{"compound": "BaCaO2", "space_group": "Pnma", "system": "vacancy on the O sublattice (V(O)), Wyckoff position 4c at (0.16, 0.25, 0.75)", "method": "r2SCAN with HSE06 band edges", "remark": "further charges may be stable", "double donor level (2+/+) above Ev [eV]": 2.34, "double donor level (2+/+) below Ec [eV]": 1.93, "donor level (+/0) above Ev [eV]": 3.66, "donor level (+/0) below Ec [eV]": 0.61}
{"compound": "alpha-quartz silicon dioxide", "space_group": "P3_221", "system": "S–H complex (S(O)–H(i))", "method": "HSE06", "remark": "the host may rearrange around S_O–H_i(+2)", "spin magnetic moment in the +2 charge state [μ_B]": 1}
{"compound": "stannite-type copper manganese tin selenide", "system": "(103) surface, top layer a half-occupied layer of Cu, then Se and Sn, from the bulk band edges", "method": "r2SCAN", "E_vac − E_VBM [eV]": 5.2}
{"compound": "3R beta-copper thiocyanate", "system": "neutral vacancy on the C sublattice (V(C)), in the carbon-rich limit", "method": "r2SCAN", "formation energy before relaxation [eV]": 4.15, "Δμ_tot [μ_B]": 2}
{"compound": "digallium pentatelluride (Ga2Te5)", "space_group": "Cmc2_1", "method": "r2SCAN+rVV10", "E_exf [meV Å⁻²]": 18.2, "E_exfol/atom [meV atom⁻¹]": 87, "ionisation energy I of the free-standing layer [eV]": 5.14, "electron affinity of an isolated layer [eV]": 3.99}
{"compound": "4H-carborundum", "system": "substitutional Zn impurity at the C site (Zn(C)), 2b site (1/3, 2/3, 0.44)", "method": "HSE06", "remark": "further charges may be stable", "ZPL for capture of a valence-band hole (initial charge state 0) [eV]": 1.65, "relaxation energy for hole capture in charge state 0 [eV]": 0.32, "average phonon energy for hole capture in charge state 0 [meV]": 81, "lower bound on the HR factor for hole capture at charge 0": 4.0, "classical activation energy for non-radiative capture of a hole by the defect with charge 0 [eV]": 1.36, "luminescence band maximum for radiative capture of a hole by the defect with charge 0 [eV]": 1.32}
{"compound": "Sr(VO)2(PO4)2", "space_group": "Fdd2", "system": "(010) surface, top layer V, then 2 O, from the bulk band edges", "method": "HSE06", "conduction band minimum below the vacuum level [eV]": 5.6}
{"compound": "Ca3MgO4", "space_group": "Pmmm", "system": "(010) surface, top layer Ca2O2, then CaMgO2, from the bulk band edges", "method": "HSE06", "E_vac − E_VBM [eV]": 4.5}
{"compound": "K2AuP", "space_group": "Cmcm", "system": "substitutional Tm impurity at the Au site (Tm(Au)), under the most favorable growth conditions for the defect", "method": "r2SCAN+rVV10 with HSE06 band edges", "defect formation energy with EF halfway between the VBM and CBM [eV]": 2.61}
{"compound": "NiAs-type PtPb", "system": "(10-11) surface, top layer a half-occupied layer of Pt, then Pb", "method": "r2SCAN", "E_vac − EF [eV]": 4.4}
{"compound": "BaDy2NiO5", "space_group": "Immm", "system": "(100) surface, top layer BaDy2NiO5, then BaDy2NiO5", "method": "r2SCAN+U", "remark": "4f levels left out", "empty surface state depth below EC [eV]": 0.19, "direction-averaged surface stress (tensile positive) [N/m]": 1.1}
{"compound": "Mg2ZnP2", "space_group": "P3m1", "system": "interstitial Mg", "method": "r2SCAN with HSE06 band edges", "remark": "further charges may be stable", "unpaired electron count at charge +2": 0.00, "unpaired electron count at charge +1": 1, "unpaired electron count at charge 0": 0.00}